r²SCAN predicts that Mg2Ni3As (space group R-3m) has an average DOS within approximately ±0.4 eV of the Fermi level of 0.474 states/eV per atom.

vdW-DF-cx predicts that a P atom occupying an O lattice site (PO) in NaPt3O4 (space group Pm-3n) (1/16 substitution) has an average DOS within approximately ±0.4 eV of the Fermi level of 0.294 states/eV per atom.

PBEsol predicts that a P atom occupying a N lattice site (PN) in Ca3ZnN (space group Pm-3m) (1/8 substitution) has an average DOS within approximately ±0.4 eV of the Fermi level of 0.670 states/eV per atom.

r2SCAN+SOC gives Rh5Pt7 (space group C2/m) an average DOS within approximately ±0.4 eV of the Fermi level of 1.479 states/eV per atom.